We ran r²SCAN+rVV10 on the reaction Si-O + H2O → Si-OH + H-O of one molecule with one Si-O bond in non-crystalline Hf2Si2O5N2 (at a 1.7 Å bond chosen as representative, where the Si under attack is bound to 3 O and 1 N and the departing O to 2 Si and 1 Hf, that O having back bonds at 121° and 127° to the bond) (remark: this method missed its lab check on reaction energies; a learned potential made the glass; other bonds change too; the search is unsure in glasses with a metal) and found that its reaction energy (from the free gas and the empty glass, negative if favourable) is 0.53 eV.
When O vacancy close to the Ge(001)/GeO2 interface (0.6 Å into the amorphous GeO2 from interface 1, total charge 0, reaction: Ge-Ge + H2O → Ge-OH + H-Ge) is calculated with r²SCAN (remark: one path at one site in one model; an end point may not be fully relaxed; may include a change elsewhere in the stack; not checked against measurements), the energy of the transition state relative to the neutral site alone and H2O in the gas is 0.47 eV and the energy of the final state relative to the neutral site alone and H2O in the gas is -0.54 eV.
We ran RPBE//rev-vdW-DF2 on a (10-11) slab of NbSi2 [P6422, #181] (outer planes as cut: Si/NbSi/Nb/NbSi at depths of 0.0/0.5/1.1/1.7 Å) (remark: not checked against measurements) and found that its surface energy (at mid-range chemical potentials) is 1.92 J/m².
We ran LDA on r²SCAN+rVV10 geometries on Si in place of Al paired with C in place of N at the 180° domain wall on (10-10) in wurtzite AlN (the zigzag inversion boundary IDB*, charge 0, defect at (0.333, 0.667, 0) and (0.333, 0.667, -0.5) of the non-polar parent's cell, one defect per 93 Å² of wall, wall moving held flat) (remark: not checked against measurements) and found that its barrier for the wall to step through the defect (easier direction) is 2.271 eV, its barrier for the wall to step through the defect (harder direction) is 3.270 eV, its highest overall climb for the wall to pass the defect (easier direction) is 3.162 eV, its highest overall climb for the wall to pass the defect (harder direction) is 3.813 eV and its barrier for the same area of wall without the defect is 2.976 eV.
When MoO2Cl2 adsorbed on a full inhibitor layer of aniline (bound by aniline + OH* → C6H6N* + H2O; 2.3 per nm²) on hydroxylated m-ZrO2(-111) with 4.5 bridging OH/nm² (1.33 nm² supercell, gas pressure 10 Pa) is calculated with transition-state theory on HSE06-D3(BJ)//r²SCAN+rVV10 (remark: not checked against measurements; with estimated vibrations), the log10 of the equilibrium fractional coverage by the intact molecule, ignoring reactions (400 °C) is 0.0.
When the gas-phase dissociative electron attachment e⁻ + SiH(NsBu2) → SiH + NsBu2⁻ is calculated with r²SCAN-D4//ωB97X-D3(BJ) (remark: not checked against measurements), the thermochemical threshold energy at 0 K is 3.00 eV.
When the neutral C vacancy (V_{C}) in Ta2C [P-3m1, #164] (reference state for the removed atom: pure C) is calculated with RPBE on rescaled r²SCAN geometries (remark: not checked against measurements), the formation energy is 3.27 eV.
We ran a collision-limit estimate on PBE0-D3(BJ) on the gas-phase reaction WOCl4(OMe2) → WOCl4 + Me2O (remark: not checked against measurements) and found that its log10 of an upper bound on the high-pressure rate constant in s⁻¹ (200 °C) is 11.4 and its log10 of an upper bound on the high-pressure rate constant in s⁻¹ (300 °C) is 12.5.
When the reaction Al(iPr-amd)I2* → AlI2* + iPr-amd* on Al-terminated θ-CuAl2(001) (iPr-amd: N,N'-diisopropylacetamidinate) is calculated with harmonic transition-state theory on rev-vdW-DF2 (remark: this method missed its lab check on barriers; the saddle has no imaginary mode on a rigid slab; the surface itself rearranges; further bonds break past the saddle), the log10 of the forward rate constant in s⁻¹ (200 °C) is 0.8, the log10 of the forward rate constant in s⁻¹ (300 °C) is 3.0, the log10 of the forward rate constant in s⁻¹ (400 °C) is 4.6, the log10 of the backward rate constant in s⁻¹ (300 °C, per site at unit coverages) is -2.1 and the log10 of the reaction probability per collision from the gas (300 °C) is -6.6.
When gaseous Ph⁺ (singlet, cation of: phenyl radical) is calculated with ωB97X-D3(BJ), the shortest C-C bond length is 1.320 Å, the longest C-C bond length is 1.426 Å and the C-H bond length is 1.083 Å.
When the reaction MoF6 → MoF5* + F* at a full inhibitor layer of acetic acid (bound by AcOH + NH2* → C2H3O2* + NH3; 4.3 per nm²) on amorphous Si3N4 with 4.3×10¹⁴ cm⁻² NH2 and 4.3×10¹⁴ cm⁻² NH (slab cell with a surface area of 1.16 nm²) is calculated with optB88-vdW//r²SCAN+rVV10 (remark: not checked against measurements; from a constrained structure, not a true saddle; its edge-sharing tetrahedra may be unusually reactive; one patch of a glass that a learned potential made; the slab has a lower form), the transition-state energy (relative to the separated reactants) is -0.14 eV, the activation barrier (from the adsorbed state) is 0.56 eV and the shift of the transition-state energy by the inhibitor (inhibited less uninhibited surface, each at its best site) is 0.46 eV.
When a substitutional S atom (S_{Si}) in Si (charge +1, spin 1/2, about C3v symmetry, nucleus: Si with 4 Si at 2.35 to 2.37 Å, 3.76 Å from the atom with the most spin, mean of 6 alike) is calculated with DD-PBE0 on HSE06 geometries, the net spin on the atom (in its Voronoi cell) is 0.009 electrons.
We ran r²SCAN+rVV10 on a surface Ru atom (bonded to O and 9 Ru, and to C of the adsorbate; 1.0 Å below the adsorbate-free surface's top heavy atom; one of 2 alike) beside the adsorbed product of the step ZnEt2 → ZnEt* + Et* on Ru(0001) surface with a 1/4 ML p(2×2) oxygen adlayer in hcp hollow sites (surface concentration Γ = 0.99 nm⁻²) (remark: the product may have lower forms) and found that its bond length Ru-O is 2.03 Å, its shortest bond length Ru-Ru is 2.54 Å, its longest bond length Ru-Ru is 2.87 Å and its bond length Ru-C (to the adsorbate) is 2.18 Å.
We ran r²SCAN on an O atom (bonded to 3 In and 1 Zn at 1.96 to 2.27 Å) in low-density non-crystalline InGaZnO4 (mass density 4.75 g/cm³) (quenched structure 8, no defects) (remark: such values missed their lab check; a learned potential made the glass) and found that its quadrupole coupling C_Q of ¹⁷O is 2.52 MHz and its field-gradient asymmetry η is 0.37.
When the gas-phase ion-pair formation e⁻ + AlH3(py) → AlH3⁻ + pyridine⁺ + e⁻ (py: pyridine) is calculated with r²SCAN-D4//ωB97X-D3(BJ) (remark: not checked against measurements), the thermochemical threshold energy at 0 K is 9.58 eV.
When YOsB2 [Pnma] (r2SCAN structure, axes b < a < c) is calculated with GGA-PBEsol, the ballistic conductance per area (across the (111) plane) is 0.247 ×10¹⁵ S/m².